Within r2SCAN ΔSCF, a Ga atom (neighbours O at 1.86, 1.88 and 1.90 Å; H at 1.56 Å; nearest metal Ga at 2.90 Å; 1.56 Å from the defect) at an O vacancy holding two H (charge 0; as two H on metals; the missing O was bonded to 3 Ga; nearest metals Ga at 1.7 Å, Ga at 1.9 Å, Ga at 2.1 Å, Ga at 2.9 Å and Ga at 3.2 Å) in Ga2O3 with an amorphous structure (remark: not checked against measurements; a learned potential made the glass) is found to have a core-level Ga 2p binding-energy shift (relative to its element's mean in the defect-free film) of 0.43 eV. Within LAK ΔSCF on r2SCAN geometries, a Ga atom (neighbours O at 1.80, 1.82 and 1.86 Å; H at 1.69 Å; nearest metal Ga at 3.15 Å; 1.69 Å from the defect) at an O vacancy holding one H (charge -1; as H on metal; the missing O was bonded to 3 In and 1 Ga; nearest metals Zn at 1.4 Å, In at 1.8 Å, In at 2.3 Å, Ga at 3.0 Å and Ga at 3.5 Å) in amorphous InGaZnO4 of low density (5.53 g/cm³) (remark: not checked against measurements; a learned potential made the glass; metals trap two of the electrons, and in HSE06 such forms are almost never as stable as charge +1; includes a lasting rearrangement of the glass; without the cell's charged background, about 0.2 eV higher per unit of positive charge) is found to have a core-level Ga 2p binding-energy shift (relative to its element's mean in the defect-free film) of 0.05 eV. A Ga atom (neighbours O at 1.85, 1.86 and 1.91 Å; H at 1.54 Å; nearest metal Zn at 3.01 Å; 1.54 Å from the defect) at an O vacancy holding one H (charge -1; as H on metal; the missing O was bonded to 1 In, 1 Ga and 1 Zn; nearest metals Ga at 2.1 Å, Zn at 2.3 Å, Zn at 3.1 Å, In at 3.4 Å and Zn at 3.5 Å) in amorphous mixed oxide of indium, gallium and zinc in the atomic proportions 1:3:6 was studied in LAK ΔSCF on r2SCAN geometries (remark: not checked against measurements; a learned potential made the glass; it may ionize in a larger cell; metals trap two of the electrons, and in HSE06 such forms are almost never as stable as charge +1; without the cell's charged background, about 0.2 eV higher per unit of positive charge), where its core-level Ga 2p binding-energy shift (relative to its element's mean in the defect-free film) equals -0.04 eV. Fluorine at an interstitial site next to substitutional gallium on the indium site in bixbyite In2O3 [Ia-3] (charge -1, on the In site with 6 O at 2.18 Å, atom: Ga with 6 O at 1.92 to 2.08 Å, part of the defect) was studied in HSE06 ΔSCF on r2SCAN geometries (remark: such values missed their lab check, which had only other elements), where its core-level Ga 2p binding-energy shift (relative to Ga on In's site at charge 0) equals -0.46 eV.